Calculated properties

Ga3NiY3Si2 (P-62m); r²SCAN; formation energy -0.74 eV/atom
(100)-oriented Sr3As2 surface (Immm), 11.4 Å film; r²SCAN; specific surface energy 0.78 J m⁻²
Ru5Cr (P1); PBEsol; computed electronic band gap 0.00 eV
(100)-oriented PtRuTa2 surface (I4/mmm), 4.0 Å film; HSE06; DOS within ~0.2 eV of EF 0.782 states/eV per atom
TiHf2N2 (C2/m); PET-MAD-S 1.6 (machine-learned potential); shear modulus (VRH average) 121.9 GPa; Young's modulus (Voigt–Reuss–Hill average) 302.2 GPa; Γ-point frequency of the computational cell's topmost phonon branch 604.4 cm⁻¹; VRH Poisson's ratio 0.239; vL (polycrystal) 5.678 km s⁻¹; speed of sound (shear waves, polycrystal) 3.324 km s⁻¹
(001)-oriented Ni2RhNb surface (Pmmn), 4.6 Å film; LDA (remark: doubtful: it includes the strain energy of another functional's geometry); specific surface energy 2.94 J m⁻²
ordered Sn0.25Ge0.75Se0.75Te0.25 (R3m); LDA (remark: doubtful: it includes the strain energy of another functional's geometry); formation energy -0.23 eV/atom
ordered ZnS0.25Se0.75 (P-43m), Cl_S, 1 in 4; r²SCAN+rVV10; substitution energy E_sub 1.80 eV
ordered RbNa0.5Li0.5Te (P-4m2), V_Li[0], 24-atom cell, from the pure elements; LDA (remark: doubtful: it includes the strain energy of another functional's geometry); E_form 2.62 eV
Ni8Zr3Mg (Cm), Mg_Ni[0] (site 4 of 4), 36-atom cell; r²SCAN; DOS within ~0.4 eV of EF 0.729 states/eV per atom
La14InSn (P4/mmm); PBEsol; DOS within ~0.4 eV of EF 1.297 states/eV per atom
HfTiNi2 (R-3m), (11-20) surface, 6.2 Å film; r²SCAN; workfunction 3.98 eV
ordered Zr0.5Ti0.5Zn2 (F-43m), V_Zr[0], 24-atom cell; PBEsol+DMFT; largest persistent d-electron local moment in the paramagnet 0.931 Bohr magnetons; maximum equal-time d-shell moment 1.913 Bohr magnetons
Ba2Mg3Zn (R-3m), neutral H interstitial, 24-atom cell; r²SCAN; largest displacement of a host atom 0.328 angstrom
Cs2TeI4 (I4/mmm), (101) surface, 19.3 Å film; r²SCAN+D3(BJ)-ATM; computed electronic band gap 1.82 eV
Co8WTa3 (P3m1), V_Ta[0] (next to 12 Co and 4 Ta), 36-atom cell; PBEsol; DOS within ~0.4 eV of EF 1.392 states/eV per atom; near-EF spin polarization -7.16 %; total spin magnetic moment of the cell 9.585 Bohr magnetons; maximum spin magnetic moment on a single atom 0.641 Bohr magnetons